Nb$_4$AgLi$_3$O$_{12}$ (Im$\bar{3}$)
functional: HSE06, of the electrons alone, at long wavelengths
birefringence Δn: 0.000
n: 2.338

Sc4Ti3O12 (R3m)
functional: r2SCAN, of the electrons alone, at long wavelengths
birefringence Δn: 0.007
n: 2.173

Ta$_3$CuO$_8$ (Ibam)
functional: r2SCANh, of the electrons alone, at long wavelengths
birefringence Δn: 0.083
n: 2.342

CaSiAs$_2$ (Pna2$_1$)
functional: r2SCAN, of the electrons alone, at long wavelengths
birefringence Δn: 0.335
n: 3.066

TlSb$_3$S$_5$ (P2$_1$/c)
functional: r2SCAN, of the electrons alone, at long wavelengths
birefringence Δn: 0.550
n: 3.159

BeVF4 (Cmcm)
functional: HSE06, on the structure from r2SCAN+rVV10, of the electrons alone, at long wavelengths
birefringence Δn: 0.030
n: 1.461

CaTe (P63/mmc)
functional: r2SCAN, of the electrons alone, at long wavelengths
birefringence Δn: 0.213
n: 2.132

WBaO$_3$F$_2$ (Pmmn)
functional: HSE06, of the electrons alone, at long wavelengths
birefringence Δn: 0.260
n: 1.774

Mn2TiO6 (C2/m)
functional: PBEsol+U, of the electrons alone, at long wavelengths
birefringence Δn: 0.614
n: 2.894

W$_5$V$_4$O$_{25}$ (I$\bar{4}$)
functional: r2SCAN+U, of the electrons alone, at long wavelengths
birefringence Δn: 0.007
n: 2.342

VO$_2$F (Cmc2$_1$)
functional: r2SCAN+U, of the electrons alone, at long wavelengths
birefringence Δn: 0.770
n: 2.046

Al2Ti2SnSi2O13 (P312)
functional: r2SCAN, of the electrons alone, at long wavelengths
birefringence Δn: 0.186
n: 1.894